r2SCAN+SOC run on monoclinic NbPd (space group C2/m), (1 0 0) surface, film thickness 18.1 Å finished: surface formation energy = 1.93 J/m2
HSE12s run on Cs2TlMnCl6 (space group Fm-3m), (110) surface, 14.9 Å film finished: magnetic moment per atom = 0.40 μB/atom
AM05 run on rhombohedral perovskite lanthanum aluminate, substitutional Hf on the Al site, 1 out of 8 (remark: doubtful: it includes the strain energy of another functional's geometry) finished: substitution energy = 1.47 eV
r2SCAN run on monoclinic MnPt2Cu6 (space group C2/m), (0 0 1) surface, film thickness 11.1 Å (remark: not the ground state) finished: vacuum work function = 4.87 eV
HSE06 run on MnFeAl2, (110) slab, ca. 8 Å thick, outermost iron exchanged for ruthenium finished: density of electronic states g(E) within roughly 0.2 eV on either side of the Fermi level = 0.338 states/eV per atom, DOS spin polarization near EF = -9.73 %, largest atomic spin magnetic moment = 3.820 μ_B
PBEsol run on tetragonal TaRh (space group P4/nmm), neutral Rh vacancy, 32-site supercell finished: density of electronic states g(E) within roughly 0.4 eV on either side of the Fermi level = 0.831 states/eV per atom
mTASK run on HfPd2In, (110) film, about 10 Å thick, with Sn for the outermost In finished: vacuum work function = 3.68 eV
r2SCAN run on rhombohedral FrNbF6 (space group R-3) finished: atomic volume = 18.6 Å³ per atom
SCAN+rVV10 run on tetragonal Mg2Sc2Cu (space group I4/mmm) (remark: doubtful: it includes the strain energy of another functional's geometry) finished: formation energy per atom = -0.17 eV atom⁻¹
HSE06 run on BiAs3 (space group R-3m), (0001) surface, 11.0 Å film (remark: doubtful: it includes the strain energy of another functional's geometry) finished: surface formation energy = 0.12 J/m2
HSE06 run on rhombohedral Sc4AgZnGa2 (space group R-3m), neutral Sc-on-Ga antisite defect, 32-site supercell, all Δμ = 0 relative to the elemental phases (remark: doubtful: it includes the strain energy of another functional's geometry) finished: ΔEf = 2.53 eV
PET-OMAD-S (machine-learned potential) run on monoclinic ordered MgSb1.5As0.5 (space group Cm) finished: G_Hill = 20.74 GPa, Young's modulus (Voigt–Reuss–Hill average) = 53.82 GPa, highest Gamma-point phonon wavenumber of the calculated cell = 283.1 1/cm, energy relative to the composition-weighted average of MgSb2 and MgAs2 in their Cmce forms = 8.633 meV/atom, ν (Hill average) = 0.297, polycrystalline longitudinal elastic wave velocity vl = 3.732 km s⁻¹